1. FeCoNi2 (P-3m1), (10-10) surface, 8.5 Å film: hybrid DFT (HSE06) magnetization M 1.7 μ_B/atom
2. CaGeMg (P4/nmm): PET-OMat-S+D3(BJ) (machine-learned potential) lowest zone-centre optic mode frequency (negative when imaginary) 103.5 cm-1